Task: estimate the r2SCAN+U result for NaBa2MoO6 [Fm-3m].
Answer: largest site-resolved magnetic moment 0.17 μB, μ_0M_s 0.08 T, abs(P(EF)) 100 % and energy of the lowest non-ferromagnetic order relative to the ferromagnetic state 12 meV per magnetic atom